adsorbed HCOOH on Rh(111) with preadsorbed F at 9.9 atoms/nm², 1.01 nm² cell
functional: optB88-vdW//rev-vdW-DF2
remark: the same calculation in rev-vdW-DF2 missed its lab check on clean surfaces
adsorption energy, with more negative values meaning stronger binding: -1.51 eV

monoclinic zirconium dioxide, substitutional magnesium on the zirconium site paired with substitutional carbon on the oxygen site, in its lowest form at each charge
functional: HSE06
remark: not checked against measurements
lowest eigenvalue of the elastic dipole tensor in charge state +2, with the Fermi level at the VBM (positive for lattice expansion): -0.7 eV
second-largest principal value of the elastic dipole tensor Pij at q = +2 with the Fermi level at the valence band edge (positive sign for expansion): 1.8 eV
most positive principal value of the elastic dipole tensor for charge state +2, Fermi level pinned at the VBM (positive for an expansive defect): 5.3 eV

surface reaction SiI2(a) → SiI(a) + I(a) on the Si termination of TaSi2(10-12) in the presence of 15.7 preadsorbed Si atoms per nm², 1.53 nm² cell
functional: rev-vdW-DF2
remark: this method missed its lab check on clean surfaces' barriers; the surface itself rearranges; the layer rearranges into a lower form than its reference; the barrier may be too high, as the path starts above the reactants' lowest state; counts from the reactant's rearranged layer; the top may be too high, as its layer is in a higher form than the reactant's; the layer is metastable
activation barrier relative to the adsorbed reactant: 0.39 eV
reverse activation barrier from the separately adsorbed products: 0.67 eV

monoclinic HfO2 (space group P21/c), Zr on Hf's site next to interstitial Cu, charge +2, spin 1/2, about C1 symmetry, nucleus: Hf with 7 O at 2.04 to 2.23 Å and 1 Cu at 2.55 Å, 2.55 Å from the atom with the most spin, the higher in isotropic coupling's size of 2 such
functional: HSE06
spin density integrated over the atom's Voronoi cell: -0.005 electrons
integrated d spin density inside the atomic PAW sphere: -0.004 electrons